Computed values

Ba(OH)Br·2H2O (P4/nmm, No. 129)
functional: r2SCAN+rVV10
hole eff. mass (ab plane): 4.8 m0
hole eff. mass (c direction): 5.5 m0

C13H8BrNO3S (P-1)
functional: r2SCAN+rVV10
C–H nearest-neighbor distance: 1.08 Å
O–N nearest-neighbor distance: 1.23 Å
C–O nearest-neighbor distance: 1.24 Å
smallest carbon–carbon separation d_min: 1.35 Å
C–S nearest-neighbor distance: 1.70 Å
C–Br nearest-neighbor distance: 1.88 Å

ZrCo2Pt (P4/mmm)
functional: DFT-r2SCAN
ρλ product along the least favorable axis: 17.1 ×10⁻¹⁶ Ω m²
degree of transport spin polarisation: -33 %

EuCd2As2 (P-3m1, No. 164)
functional: r2SCAN+rVV10
L* value: 67
CIELAB a*: -1
CIELAB b*: -7
CIELAB chroma C*: 7

Na2FeCl2F4 (C2/m, No. 12)
functional: r2SCAN+U
Fe–F nearest-neighbor distance: 1.91 Å
Na–F nearest-neighbor distance: 2.26 Å
Fe–Cl nearest-neighbor distance: 2.52 Å

La2AgSi (Amm2, No. 38)
functional: DFT-r2SCAN
shear modulus μ: 24.7 GPa
Young's modulus: 64.9 GPa
Poisson ratio: 0.31
density: 6.19 g/cm^3
K: 57.4 GPa
AU: 0.33

ScHfNi4 (F-43m)
functional: DFT-r2SCAN
⟨q_Bader⟩(Sc): 1.50 e
⟨q_Bader⟩(Hf): 1.43 e
⟨q_Bader⟩(Ni): -0.73 e

Y2OS (P4/nmm)
functional: DFT-r2SCAN
density of states at the Fermi energy: 0.14 per eV per atom

Zr6FeCu (I4/mmm)
functional: DFT-r2SCAN
ρλ product along the least favorable axis: 26.9 ×10⁻¹⁶ Ω m²

La11Rh4In9 (Cmmm, No. 65)
functional: DFT-r2SCAN
5d orbital population per La atom (occupied states): 2.1
La 5d-band center vs. EF (occupied states): -1.92 eV
4f orbital population per La atom (occupied states): 0.2
La 4f-band center vs. EF (occupied states): -1.39 eV
4d orbital population per Rh atom (occupied states): 8.3
Rh 4d-band center vs. EF (occupied states): -2.28 eV

RuIrGa2 (P4/mmm, No. 123)
functional: DFT-r2SCAN
EFG tensor eigenvalue Vzz for Ru: -4.35 ×10²¹ V/m²
ηQ(Ru): 0.00
unsigned quadrupole coupling constant (QCC) of Ru: 48.4 MHz
highest Ru NQR frequency: 14.5 MHz
EFG tensor eigenvalue Vzz for Ga: 1.01 ×10²¹ V/m²
ηQ(Ga): 0.91

BaTm2O4 (Pnma, No. 62)
functional: DFT-r2SCAN
average electron effective mass: 0.62 m0

Ni3CoSe2S2 (Cmm2, No. 35)
functional: DFT-r2SCAN
EFG tensor eigenvalue Vzz for Co: -0.14 ×10²¹ V/m²
ηQ(Co): 0.80
unsigned quadrupole coupling constant (QCC) of Co: 1.43 MHz
highest Co NQR frequency: 0.285 MHz
EFG tensor eigenvalue Vzz for Se: 4.76 ×10²¹ V/m²
ηQ(Se): 0.02

SrScInCl6 (P-31c, No. 163)
functional: r2SCAN+rVV10
ΔEf: -2.3 eV/atom

AgCuAs2Se4 (Fmm2, No. 42)
functional: r2SCAN+rVV10
Ag 4d partial density of states at the Fermi level per eV per Ag atom: 0.11
Cu 3d partial density of states at the Fermi level per eV per Cu atom: 0.16
As 4s partial density of states at the Fermi level per eV per As atom: 0.019
As 4p partial density of states at the Fermi level per eV per As atom: 0.19
Se 4p partial density of states at the Fermi level per eV per Se atom: 0.18

PtBi3 (P2_1/m, No. 11)
functional: r2SCAN+rVV10
DOS at the Fermi level (SOC included): 0.38 per eV per atom

CaLa2NbO6 (R-3, No. 148)
functional: DFT-HSE06
calculated band gap Eg: 1.8 eV

SrAu11Zn (C2/m)
functional: DFT-r2SCAN
Im ε_inter at ħω = 0.5 eV: 84
Im ε_inter at ħω = 0.75 eV: 50
Im ε_inter at ħω = 1 eV: 38
Im ε_inter at ħω = 1.25 eV: 32
Im ε_inter at ħω = 1.5 eV: 20
Im ε_inter at ħω = 2 eV: 9.8

CsK2AgCl4 (Cmcm, No. 63)
functional: r2SCAN+rVV10 shifted to the HSE06 gap
n (E ∥ a, λ = 589 nm): 1.66
refractive index for 589 nm light polarised parallel to the b-axis: 1.65
refractive index at 589 nm for light polarized along c: 1.64

C9H11FN2O3 (P-1, No. 2)
functional: r2SCAN+rVV10
incompressibility: 15 GPa

ScNi2Sb (P6_3/mmc, No. 194)
functional: DFT-r2SCAN
ωp: 3.79 eV
vF,rms: 3.28 ×10⁵ m/s
λ × ρ0: 14.1 ×10⁻¹⁶ Ω m²
minimum plasma frequency: 2.19 eV
ħω_p (max): 4.37 eV
product of bulk resistivity and mean free path (ρ0λ) along the optimal axis: 11.8 ×10⁻¹⁶ Ω m²

BaCoF4 (Cc, No. 9)
functional: DFT-HSE06
calculated Eg (direct): 5.14 eV

α-BBO (BBO)
functional: DFT-r2SCAN
average Bader volume per Ba atom: 25.4 Å3
average Bader volume per B atom: 1.7 Å3
average Bader volume per O atom: 17.3 Å3

Ti3InGa2 (P4/mmm, No. 123)
functional: DFT-r2SCAN
Ti 3d partial density of states at the Fermi level per eV per Ti atom: 1.01
In 5s partial density of states at the Fermi level per eV per In atom: 0.012
In 5p partial density of states at the Fermi level per eV per In atom: 0.12
Ga 4s partial density of states at the Fermi level per eV per Ga atom: 0.006
Ga 4p partial density of states at the Fermi level per eV per Ga atom: 0.12